4H-carborundum [P6_3mc], F substituting for C complexed with a C antisite on the Si site (F_C–C_Si), Si at the h site, C at the k site, total moment 0 μB for q = +3 and 1 μB for q = +2, metastable geometry for q = +3 by r²SCAN (remark: such barriers missed their lab check, and real ones can be far lower) -> E_b (Marcus), electron capture, q = +3 2.50 eV, classical activation energy for hole capture at charge +2, from the CC diagram 0.01 eV, activation barrier for capture of a hole at charge +2, Marcus model 0.02 eV
hafnium(IV) oxide [Pca2_1], N substituting for O (N_O), 3-coordinate O site, mean O–Hf bond length 2.10 Å, spin-only moments 0 μB (charge +3) and 1 μB (charge +2) by HSE06 (remark: it has rearranged away from the named sites; a lower electronic state was found; the carrier changes its orbital on the way; one vibration describes it poorly; such barriers missed their lab check, and real ones can be far lower) -> E_b (Marcus), electron capture, q = +3 0.16 eV, classical activation energy for hole capture at charge +2, from the CC diagram 0.21 eV, activation barrier for capture of a hole at charge +2, Marcus model 0.18 eV
cubic gallium monoarsenide, As vacancy defect complexed with Be substituting for Ga (v_As–Be_Ga), net moment 1 μB in the +1 state and 0 μB in the 0 state, metastable atomic configuration in the +1 and 0 states by HISS (remark: one charge is never the lowest (negative U); other motions may carry the capture; one vibration describes it poorly; from an extrapolated curve; such barriers missed their lab check, and real ones can be far lower) -> E_b (Marcus), electron capture, q = +1 0.08 eV
beta-gallium sesquioxide [C2/m], O vacancy defect complexed with Ti substituting for Ga (v_O–Ti_Ga), Ga site with 6 O neighbours at a mean 2.00 Å and O site with 4 Ga neighbours at a mean 2.01 Å, magnetic moment 1 μ_B at q = +2 and 0 μ_B at q = +1, metastable configuration at q = +1 by HISS (remark: one charge is never the lowest (negative U); it has rearranged away from the named sites; the pair isn't bound at some charges; the carrier changes its orbital on the way; one vibration describes it poorly; the host also self-traps holes; from an extrapolated curve; such barriers missed their lab check, and real ones can be far lower) -> activation barrier for capture of a hole at charge +1, Marcus model 0.13 eV
hexagonal lanthanum sesquioxide [P-3m1], C substituting for O (C_O), spin-polarized, total moment 0 μB at charge state +4 and 1 μB at charge state +3, not the lowest-energy structure but a metastable one at charge state +3 by DD-r²SCAN (remark: it has rearranged away from the named sites; one charge is never the lowest (negative U); such barriers missed their lab check, and real ones can be far lower) -> E_b (Marcus), electron capture, q = +4 0.14 eV
cubic yttrium sesquioxide [Ia-3], O self-interstitial (O_i), total spin moment of 0 μB in the +2 charge state and 1 μB in the +1 charge state by HISS (remark: the carrier changes its orbital on the way; one vibration describes it poorly; the host also self-traps holes; from an extrapolated curve; such barriers missed their lab check, and real ones can be far lower) -> activation barrier for capture of a hole at charge +1, Marcus model 0.54 eV
elemental silicon-I, Zn substitutional complexed with an In substitutional (Zn_Si–In_Si), total spin moment of 1 μB in the 0 charge state and 0 μB in the -1 charge state by r²SCAN (remark: other motions may carry the capture; depends on the cell's size; such barriers missed their lab check, and real ones can be far lower) -> activation barrier for capture of a hole at charge -1, Marcus model 0.35 eV
wurtzite gallium mononitride [P6_3mc], Ga vacancy defect complexed with Ge substituting for Ga (v_Ga–Ge_Ga), total spin moment of 2 μB in the 0 charge state and 1 μB in the -1 charge state by DD-r²SCAN (remark: the carrier changes its orbital on the way; such barriers missed their lab check, and real ones can be far lower) -> E_b (Marcus), electron capture, q = 0 0.71 eV, activation barrier for capture of a hole at charge -1, Marcus model 0.53 eV
monoclinic zirconium(IV) oxide [P2_1/c], Sb substituting for Zr (Sb_Zr), total spin moment of 0 μB in the +1 charge state and 1 μB in the 0 charge state by DD-r²SCAN (remark: one charge is never the lowest (negative U); such barriers missed their lab check, and real ones can be far lower) -> E_b (Marcus), electron capture, q = +1 0.03 eV
2H-moly disulfide [P6_3/mmc], interstitial H (H_i), total spin moment of 1 μB in the 0 charge state and 0 μB in the -1 charge state by HSE06 (remark: such barriers missed their lab check, and real ones can be far lower) -> E_b (Marcus), electron capture, q = 0 0.01 eV, activation barrier for capture of a hole at charge -1, Marcus model 2.28 eV
hafnon (hafnium(IV) silicate), Zn substituting for Hf (Zn_Hf), total spin moment of 2 μB in the +2 charge state and 1 μB in the +1 charge state by HSE06 (remark: the same atoms are lower as another defect; from an extrapolated curve; such barriers missed their lab check, and real ones can be far lower) -> activation barrier for capture of a hole at charge +1, Marcus model 0.23 eV
sphalerite (zinc monosulfide), Ag substituting for Zn (Ag_Zn), total spin moment of 1 μB in the 0 charge state and 0 μB in the -1 charge state by r²SCAN (remark: such barriers missed their lab check, and real ones can be far lower) -> activation barrier for capture of a hole at charge -1, Marcus model 0.09 eV
wurtzite zinc monoxide [P6_3mc], Zn vacancy defect complexed with Cu substituting for Zn (v_Zn–Cu_Zn), total spin moment of 4 μB in the +1 charge state and 3 μB in the 0 charge state by HISS (remark: the spin is unsure; such barriers missed their lab check, and real ones can be far lower) -> E_b (Marcus), electron capture, q = +1 0.63 eV, classical activation energy for hole capture at charge 0, from the CC diagram 0.00 eV, activation barrier for capture of a hole at charge 0, Marcus model 0.00 eV
cubic indium monophosphide [F-43m], As substituting for In (As_In), total spin moment of 0 μB in the +2 charge state and 1 μB in the +1 charge state by HISS (remark: such barriers missed their lab check, and real ones can be far lower) -> E_b (Marcus), electron capture, q = +2 0.28 eV, classical activation energy for hole capture at charge +1, from the CC diagram 0.30 eV, activation barrier for capture of a hole at charge +1, Marcus model 0.25 eV
B1 magnesium monoxide, Nb substituting for Mg (Nb_Mg), total spin moment of 0 μB in the +3 charge state and 1 μB in the +2 charge state by r²SCAN (remark: such barriers missed their lab check, and real ones can be far lower) -> E_b (Marcus), electron capture, q = +3 1.32 eV, classical activation energy for hole capture at charge +2, from the CC diagram 0.14 eV, activation barrier for capture of a hole at charge +2, Marcus model 0.13 eV
bixbyite In2O3 [Ia-3], Zn on In's site, on the In site with 6 O neighbours at a mean 2.19 Å, net spin 2 μB at charge +1 and 1 μB at charge 0 by HISS (remark: the same atoms are lower as another defect; the carrier changes its orbital on the way; such barriers missed their lab check, and real ones can be far lower) -> E_b (Marcus), electron capture, q = +1 0.35 eV
argutite (germanium(IV) oxide), O vacancy defect (v_O), total spin moment of 1 μB in the +1 charge state and 0 μB in the 0 charge state by HSE06 (remark: one charge is never the lowest (negative U); such barriers missed their lab check, and real ones can be far lower) -> E_b (Marcus), electron capture, q = +1 0.00 eV, classical activation energy for hole capture at charge 0, from the CC diagram 0.23 eV, activation barrier for capture of a hole at charge 0, Marcus model 0.29 eV
rutile (titanium(IV) oxide), Rh substituting for Ti (Rh_Ti), total spin moment of 1 μB in the 0 charge state and 0 μB in the -1 charge state by r²SCAN (remark: depends on the cell's size; the host also self-traps holes; such barriers missed their lab check, and real ones can be far lower) -> activation barrier for capture of a hole at charge -1, Marcus model 0.01 eV
zinc-blende ZnSe [F-43m], Sn on Zn's site, net spin 0 μB at charge +2 and 1 μB at charge +1 by HSE06 (remark: such barriers missed their lab check, and real ones can be far lower) -> E_b (Marcus), electron capture, q = +2 0.22 eV, classical activation energy for hole capture at charge +1, from the CC diagram 0.32 eV, activation barrier for capture of a hole at charge +1, Marcus model 0.24 eV
carbon [Fd-3m], interstitial H complexed with an As substitutional (H_i–As_C), spin-polarized, total moment 1 μB at charge state +1 and 0 μB at charge state 0, not the lowest-energy structure but a metastable one at charge state +1 by DD-r²SCAN (remark: the pair isn't bound at some charges; such barriers missed their lab check, and real ones can be far lower) -> activation barrier for capture of a hole at charge 0, Marcus model 1.43 eV
sinoite (disilicon dinitride oxide), N antisite on the O site (N_O), spin-polarized, total moment 2 μB at charge state +1 and 1 μB at charge state 0, not the lowest-energy structure but a metastable one at charge state 0 by HSE06 (remark: the carrier changes its orbital on the way; from an extrapolated curve; such barriers missed their lab check, and real ones can be far lower) -> activation barrier for capture of a hole at charge 0, Marcus model 0.09 eV
beta-trisilicon tetranitride, N vacancy defect complexed with O substituting for N (v_N–O_N), 3-fold Si-coordinated N site (mean distance 1.73 Å) and 3-fold Si-coordinated N site (mean distance 1.74 Å), total magnetic moment 0 μB for q = +2 and 1 μB for q = +1, metastable configuration for q = +1 by HSE06 (remark: one charge is never the lowest (negative U); the pair isn't bound at some charges; such barriers missed their lab check, and real ones can be far lower) -> E_b (Marcus), electron capture, q = +2 0.84 eV, classical activation energy for hole capture at charge +1, from the CC diagram 1.53 eV, activation barrier for capture of a hole at charge +1, Marcus model 1.30 eV
cubic cadmium(II) telluride, Ru substituting for Cd (Ru_Cd), spin-polarized, total moment 1 μB at charge state +1 and 2 μB at charge state 0, not the lowest-energy structure but a metastable one at charge state 0 by HISS (remark: a lower electronic state was found; such barriers missed their lab check, and real ones can be far lower) -> E_b (Marcus), electron capture, q = +1 0.81 eV, activation barrier for capture of a hole at charge 0, Marcus model 0.01 eV
boron nitride [F-43m], Co substituting for B (Co_B), total spin moment of 2 μB in the 0 charge state and 3 μB in the -1 charge state by HISS (remark: such barriers missed their lab check, and real ones can be far lower) -> activation barrier for capture of a hole at charge -1, Marcus model 1.28 eV
2H-tungsten(IV) sulfide, N substituting for S (N_S), total spin moment of 1 μB in the 0 charge state and 0 μB in the -1 charge state by DD-r²SCAN (remark: depends on the cell's size; such barriers missed their lab check, and real ones can be far lower) -> activation barrier for capture of a hole at charge -1, Marcus model 0.78 eV
indium gallium zinc oxide [P2/m], Ga vacancy defect complexed with Hf substituting for In (v_Ga–Hf_In), with cation order, In site, 6×O, ⟨d⟩ = 2.19 Å, m = 0 μB (q = +2), 1 μB (q = +1), metastable structures for q = +2 and q = +1 by HSE06 (remark: the same atoms are lower as another defect; the spin is unsure; may be a broken-symmetry spin state; the carrier's state changes on the way, so the curve is extrapolated; the carrier changes its orbital on the way; such barriers missed their lab check, and real ones can be far lower) -> E_b (Marcus), electron capture, q = +2 0.43 eV
zinc-blende ZnTe, Co substituting for Zn (Co_Zn), total spin moment of 3 μB in the 0 charge state and 2 μB in the -1 charge state by r²SCAN (remark: such barriers missed their lab check, and real ones can be far lower) -> E_b (Marcus), electron capture, q = 0 0.36 eV, classical activation energy for hole capture at charge -1, from the CC diagram 1.92 eV, activation barrier for capture of a hole at charge -1, Marcus model 1.73 eV
tetragonal strontium titanium trioxide [I4/mcm], W substituting for Ti (W_Ti), total spin moment of 0 μB in the +2 charge state and 1 μB in the +1 charge state by HSE06 (remark: depends on the cell's size; may include a distortion of the host itself; from an extrapolated curve; such barriers missed their lab check, and real ones can be far lower) -> E_b (Marcus), electron capture, q = +2 0.15 eV, activation barrier for capture of a hole at charge +1, Marcus model 2.42 eV
zinc-blende gallium monophosphide, P self-interstitial (P_i), spin-polarized, total moment 0 μB at charge state +1 and 1 μB at charge state 0, not the lowest-energy structure but a metastable one at charge state 0 by DD-r²SCAN (remark: other motions may carry the capture; the carrier changes its orbital on the way; such barriers missed their lab check, and real ones can be far lower) -> E_b (Marcus), electron capture, q = +1 0.04 eV
α-quartz silicon(IV) oxide, interstitial H complexed with F substituting for O (H_i–F_O), spin-polarized, total moment 0 μB at charge state +2 and 1 μB at charge state +1, not the lowest-energy structure but a metastable one at charge state +1 by DD-r²SCAN (remark: one charge is never the lowest (negative U); the pair isn't bound at some charges; the carrier changes its orbital on the way; one vibration describes it poorly; other motions may carry the capture; from an extrapolated curve; such barriers missed their lab check, and real ones can be far lower) -> activation barrier for capture of a hole at charge +1, Marcus model 1.25 eV
wurtzite AlN [P63mc], Pt on Al's site, net spin 2 μB at charge +1 and 3 μB at charge 0 by DD-r²SCAN (remark: such barriers missed their lab check, and real ones can be far lower) -> activation barrier for capture of a hole at charge 0, Marcus model 0.41 eV
rhombohedral lanthanum aluminium oxide, Mn substituting for Al (Mn_Al), total spin moment of 3 μB in the +1 charge state and 4 μB in the 0 charge state by r²SCAN (remark: a lower electronic state was found; such barriers missed their lab check, and real ones can be far lower) -> E_b (Marcus), electron capture, q = +1 0.10 eV, classical activation energy for hole capture at charge 0, from the CC diagram 0.36 eV, activation barrier for capture of a hole at charge 0, Marcus model 0.26 eV